Calculated properties

When S at a subsurface interstitial site of the Si-terminated C49-TiSi2(021) surface (axes a < c < b, 1.2 S atoms/nm², most stable site up to 2.37 Å deep) is calculated with rev-vdW-DF2 (remark: the real surface would probably be partly covered by its own adatoms; a host atom moved far off its site; metastable, as a structure with a displaced host atom lies over 1 eV lower), the vertical offset of S above the highest atoms of the clean substrate is -2.66 Å, the shortest d(S–Si) is 2.23 Å, the shortest d(S–Ti) is 2.31 Å and the QTAIM charge of S is -1.28 e.